Simulation summary

## ordered AgIn₀.₅Al₀.₅Te₂ (No. 82)
HSE06+D3 results
ΔH_f: -0.34 eV atom⁻¹

## MoMn₃B₄ (No. 6)
DFT-r2SCAN results
ΔH_f: -0.46 eV atom⁻¹

## Sc4SiS3 (I4/mmm)
DFT-r2SCAN results
ΔH_f: -1.82 eV atom⁻¹

## Ag₂CdSiS₄ (No. 7)
r2SCAN+rVV10 results
ΔH_f: -0.56 eV atom⁻¹